DFT results

Ca2GaN (P2_1/m, #11) was studied in DFT-r2SCAN, where its volume-normalized absorption cross section of a small nanosphere in water (400–700 nm) equals 26 μm²/μm³ and its volume-normalized absorption cross section of a small nanosphere in water (700–1350 nm) equals 7.6 μm²/μm³. Within DFT-r2SCAN, AgTiO3 (P-1, #2) is found to have a calculated bandgap energy of 0.27 eV. CaCo2As2 (P4/nmm, #129) was studied in DFT-r2SCAN, where its DOS at the Fermi level equals 0.46 per eV per atom. Within DFT-r2SCAN, MoPt2Si3 (Pmc2_1, #26) is found to have a L* value of 72, a CIELAB red-green coordinate a* of 3, a colour coordinate b* of 0.00 and a C* (CIELAB color) of 3. RbKAu2S2 (Amm2) was studied in r²SCAN+rVV10, where its hull distance equals 4 meV atom⁻¹, its cohesion energy equals 3.43 eV/atom, its ρ equals 5.84 g cm⁻³ and its formation energy per atom including spin-orbit coupling equals -0.831 eV/atom. Within DFT-HSE06, CrTiO3 (P1) is found to have a calculated direct band gap of 2.15 eV. Within DFT-HSE06, Rb2SiTe2Se (C2/m, #12) is found to have a calculated direct band gap of 2.28 eV, a calculated band gap in the presence of spin-orbit coupling of 2.19 eV and a calculated direct band gap with SOC of 2.19 eV. Within DFT-r2SCAN, Ba3Yb2O5Te (P4/mmm) is found to have an electron band mass of 14.00 m₀. Within r²SCAN+U shifted to the HSE06 gap, MnIn2HfO6 (R3, #146) is found to have a calculated excess of the optical onset over the energy gap of 0.41 eV, a photon energy at which the direct absorption coefficient reaches 10 μm⁻¹ of 4.95 eV, a direct absorption coefficient at 589 nm of 0.00 per μm and an ideal solar cell efficiency for a 0.5 μm thick absorber with direct absorption only of 5.4 %. HoCuSi (P63/mmc) was studied in DFT-r2SCAN, where its partial DOS of Ho 5d states at E_F per eV and Ho atom equals 0.69, its partial DOS of Cu 3d states at E_F per eV and Cu atom equals 0.077 and its partial DOS of Si 3p states at E_F per eV and Si atom equals 0.16. Within DFT-r2SCAN, YCr2SiC (Cmcm) is found to have an average volume per atom of 14.8 A^3/atom. Within DFT-r2SCAN, TiMoC2 (R-3m, #166) is found to have a L* value of 71, a CIELAB red-green coordinate a* of 6, a colour coordinate b* of -5 and a C* (CIELAB color) of 8. MgCoRh2 (P4/mmm, #123) was studied in DFT-r2SCAN, where its G equals 82.8 GPa, its Young's modulus E equals 212 GPa, its negative ratio of transverse to axial strain equals 0.28, its ρ equals 8.60 g cm⁻³, its hydrostatic bulk modulus equals 159 GPa and its universal anisotropy factor A_U equals 0.40. Within DFT-r2SCAN, ordered Mn3Ge0.5Si0.5 (P4/mmm, #123) is found to have an imaginary part of the interband dielectric function at 0.5 eV of 33, an imaginary part of the interband dielectric function at 0.75 eV of 25, an imaginary part of the interband dielectric function at 1 eV of 23, an imaginary part of the interband dielectric function at 1.25 eV of 21, an imaginary part of the interband dielectric function at 1.5 eV of 25 and an imaginary part of the interband dielectric function at 2 eV of 22. Within DFT-r2SCAN, ZrPt2Al4 (Pnma, #62) is found to have a partial DOS of Zr 4d states at E_F per eV and Zr atom of 1.07, a partial DOS of Pt 5d states at E_F per eV and Pt atom of 0.16 and a partial DOS of Al 3p states at E_F per eV and Al atom of 0.27. Within DFT-r2SCAN, ordered Mg0.2Zn0.8Cu (P4/mmm, #123) is found to have a DOS at the Fermi level of 0.24 per eV per atom. Within r²SCAN+rVV10, CsLiCu2Cl4 (I222) is found to have a hull distance of 56 meV atom⁻¹, a cohesion energy of 3.39 eV/atom and a ρ of 3.19 g cm⁻³. C30H34Co2N4O8 (P-1, #2) was studied in r²SCAN+rVV10, where its saturation magnetization equals 0.10 T. Within DFT-r2SCAN, Y6P2TeS3 (C2/m) is found to have a (ρλ)_max (worst transport axis) of 40.6 ×10⁻¹⁶ Ω m². Within DFT-r2SCAN, SrRh2Al3 (Cmcm, #63) is found to have an unscreened intraband plasma energy of 3.49 eV, a smallest principal Drude plasma energy ħω_p of 3.12 eV, a lowest volume plasmon energy E_p of 14.19 eV, a −ε_1/ε_2 at 633 nm of 0.62, an absorptance averaged over the solar spectrum in the opaque limit of 41 % and a T_lum (film thickness 10 nm) of 41 %. Within DFT-r2SCAN, Hf4Rh2In5 (P2/m, #10) is found to have a L* value of 78, a CIELAB red-green coordinate a* of 3, a colour coordinate b* of 3 and a C* (CIELAB color) of 4. Sc2MgGa (P4/mmm) was studied in DFT-r2SCAN, where its minimum scandium–gallium bond distance d_min equals 2.92 Å and its minimum scandium–magnesium bond distance d_min equals 3.07 Å. CuP4Se4I (Cmce, #64) was studied in r²SCAN+rVV10, where its hull distance equals 0.0 meV atom⁻¹, its cohesion energy equals 3.22 eV/atom, its ρ equals 3.84 g cm⁻³ and its formation energy per atom including spin-orbit coupling equals -0.156 eV/atom. ordered AgGa1.5Al1.5 (C2/m, #12) was studied in DFT-r2SCAN, where its reflectivity at 450 nm equals 83 %, its reflectivity at 550 nm equals 81 %, its reflectivity at 633 nm equals 82 % and its reflectivity at 650 nm equals 82 %. CsCeCdSe3 (Cmcm, #63) was studied in r²SCAN+rVV10 shifted to the HSE06 gap, where its long-wavelength refractive index equals 2.11, its high-frequency dielectric constant ε_∞ equals 4.45, its refractive index at 589 nm equals 2.18, its long-wavelength Δn equals 0.087, its birefringence at 589 nm equals 0.100 and its Abbe number equals 23. IrGeP (Pmn2_1, #31) was studied in DFT-HSE06, where its calculated direct band gap equals 1.07 eV, its calculated band gap in the presence of spin-orbit coupling equals 0.45 eV and its calculated direct band gap with SOC equals 1.04 eV. CeOI (P4/nmm, #129) was studied in r²SCAN+rVV10, where its magnitude of the Ce spin magnetic moment with spin-orbit coupling equals 0.93 μ_B and its total spin mag. moment incl. SO coupling equals 0.99 μB per formula unit. Ta4VTe4 (Pbam) was studied in r²SCAN+rVV10, where its DOS(E_F) (with SOC) equals 0.28 per eV per atom. Y2CuO4 (Cmce) was studied in DFT-r2SCAN, where its electron band mass equals 1.50 m₀. Ag2Zn2Ga3 (C2/m) was studied in DFT-r2SCAN, where its L* value equals 91, its CIELAB red-green coordinate a* equals 1, its colour coordinate b* equals 2 and its C* (CIELAB color) equals 2. CuCr4O12 (C2, #5) was studied in r²SCAN+U, where its saturation magnetization equals 0.050 T and its spin polarisation at the Fermi level equals 100 %. Within DFT-r2SCAN, Ba2P6O17 (P21) is found to have a ⟨V_Bader⟩(Ba) of 24.5 Å³, a ⟨V_Bader⟩(P) of 3.0 Å³ and a ⟨V_Bader⟩(O) of 16.9 Å³.